DFT results

Task: estimate the DFT (r2SCAN) result for ScMn₄P₂ in P4₂/mnm.
Answer: lightness in the CIE L*a*b* color space 77, redness (a*) 0.00, CIELAB b* (+ yellow, − blue) 3 and CIELAB chroma C* 3

Task: estimate the DFT (r2SCAN) result for SrAgGa in Pnma.
Answer: lightness in the CIE L*a*b* color space 82, redness (a*) -4, CIELAB b* (+ yellow, − blue) -2 and CIELAB chroma C* 4

Q: What does DFT (r2SCAN) give for Ba₃Al₂Ge₂ in C2/m?
A: The lightness in the CIE L*a*b* color space is 70, the redness (a*) is -1, the CIELAB b* (+ yellow, − blue) is -3 and the CIELAB chroma C* is 3.

Task: estimate the DFT (r2SCAN) result for Mg2TiIn4 in I4/mmm.
Answer: lightness in the CIE L*a*b* color space 84, redness (a*) -1, CIELAB b* (+ yellow, − blue) -2 and CIELAB chroma C* 2

Q: What does DFT (r2SCAN) give for Y₄Cu₂AuSb₈ in I4̄2m?
A: The lightness in the CIE L*a*b* color space is 75, the redness (a*) is 0.00, the CIELAB b* (+ yellow, − blue) is -1 and the CIELAB chroma C* is 1.

Q: What does DFT (r2SCAN) give for Zn₁₇In₂ in R3̄m?
A: The lightness in the CIE L*a*b* color space is 95, the redness (a*) is 0.00, the CIELAB b* (+ yellow, − blue) is 0.00 and the CIELAB chroma C* is 1.

Task: estimate the DFT (r2SCAN) result for ZrPd₂Pt₅ in I4/mmm.
Answer: lightness in the CIE L*a*b* color space 85, redness (a*) 1, CIELAB b* (+ yellow, − blue) 9 and CIELAB chroma C* 9

Task: estimate the DFT (r2SCAN) result for HfCr₂Al₄ in I4/mmm.
Answer: lightness in the CIE L*a*b* color space 75, redness (a*) 5, CIELAB b* (+ yellow, − blue) -2 and CIELAB chroma C* 6